We ran HSE06 on La3Cu3Bi4 (space group I-43d) and found that its formation energy is -0.83 eV per atom.
When zinc cobaltite (space group I-4) is calculated with r²SCAN+U, the formation energy is -1.16 eV per atom.